{"compound": "shorted FeCAP made of (111)-oriented Pca21 HfO2 and Ru(0001) electrodes", "system": "6 cation planes thick, hcp Ru strained to fit the film, abrupt single-domain model, polarization counted from cubic fluorite, with 1/2 H added for each outermost cation at its top interface, polarized away from the top interface, at the interface that the polarization points away from", "method": "r²SCAN+rVV10", "remark": "not checked against measurements", "greatest height of the film's O beyond its outermost cations [Å]": 1.09}